DFT results

## Sn dopant on the Zn sublattice at the (21-30)-plane 180° domain wall in wurtzite ZnO, an IDB* with a kink every 2½ cells, whose step moves those kinks, charge +2, one defect per 89 Å² of wall
r²SCAN on r²SCAN+rVV10 geometries results
remark: not checked against measurements; uncorrected for its images' field, which can attract the wall
barrier for the wall to step through the defect (easier direction): 0.138 eV
barrier for the wall to step through the defect (harder direction): 0.142 eV
highest overall climb for the wall to pass the defect (easier direction): 0.780 eV
highest overall climb for the wall to pass the defect (harder direction): 0.791 eV

## P impurity replacing Hf at the 180° DW on (010) in the polar o-phase (Pca2_1) of Hf0.5Zr0.5O2, with the tetragonal pattern reversed and the polar layers in register, which is locally Pbca, cations ordered in planes that alternate along c, charge +1, defect at (0, 0, 0) of the non-polar parent's cell, one defect per 53 Å² of wall, wall moving with oxygen crossing the cation plane
PBEsol on r²SCAN+rVV10 geometries results
remark: not checked against measurements; the defect partly reverses its neighbours; a lower path may be missing; uncorrected for its images' field, which can attract the wall
barrier for the wall to step through the defect (easier direction): 0.823 eV
barrier for the wall to step through the defect (harder direction): 1.041 eV
highest overall climb for the wall to pass the defect (easier direction): 1.423 eV
highest overall climb for the wall to pass the defect (harder direction): 1.423 eV

## B dopant on the Zn sublattice at the (21-30)-plane 180° domain wall in wurtzite ZnO, an IDB* with a kink every 2½ cells, whose step moves those kinks, charge +1, one defect per 89 Å² of wall
r²SCAN+rVV10 results
remark: not checked against measurements; uncorrected for its images' field, which can attract the wall
barrier for the wall to step through the defect (easier direction): 0.440 eV
barrier for the wall to step through the defect (harder direction): 0.450 eV
highest overall climb for the wall to pass the defect (easier direction): 0.685 eV
highest overall climb for the wall to pass the defect (harder direction): 0.685 eV